Simulation summary

r²SCAN+U predicts that the lanthanum lutetium vanadium oxide LaLuV<sub>2</sub>O<sub>6</sub> [No. 4] has a maximum atomic magnetic moment μ<sub>max</sub> of 1.49 Bohr magnetons, a μ<sub>0M</sub> of 0.00 T and an energy of the lowest non-ferromagnetic order relative to the ferromagnetic state of -7 meV per magnetic atom.